First-principles data

underdense amorphous InGaZnO<sub>4</sub> of density 5.53 g/cm³, In atom (with a share of the trapped electrons; neighbours O at 2.16, 2.16, 2.20 and 2.25 Å; nearest metal Ga at 2.65 Å; 1.69 Å from the defect) at an O vacancy (charge 0; the missing O was bonded to 3 In and 1 Ga; nearest metals In at 1.7 Å, Ga at 1.8 Å, In at 2.4 Å, In at 2.6 Å and Zn at 3.3 Å)
functional: HSE06 on r2SCAN geometries
remark: such values missed their lab check, which had only other elements; a learned potential made the glass
quadrupole coupling C_Q of ¹¹⁵In: 254 MHz
field-gradient asymmetry η: 0.43